- missing O atom near the interface of amorphous SiO$_{2}$ with amorphous InGaZnO$_{4}$, atomistic model 2, 5.7 Å deep in a-SiO$_{2}$, measured from interface 2: TASK (remark: one site in one model; shallow levels aren't counted) thermodynamically stable charge state with E$_{F}$ at the valence band maximum of amorphous InGaZnO$_{4}$ 2 e, defect charge state with the Fermi level at the conduction band edge of amorphous InGaZnO$_{4}$ 0.00 e